First-principles data

crystal; space group; case; method; remark; result
CuPbAsO4; P-1, triclinic; -; r²SCAN; -; "lattice constant a 4.866 Å; lattice constant b 5.845 Å; lattice constant c 7.989 Å; density 6.340 g/cm³; mean distance to the nearest neighbour 1.811 Å; shortest distance between two atoms 1.682 Å"
ZrFeRhGa; F-43m, cubic; neutral Fe-site vacancy (V_Fe), 32-atom cell, μ_i = μ_i(pure element); mBEEF; doubtful: it includes the strain energy of another functional's geometry; formation energy 0.43 eV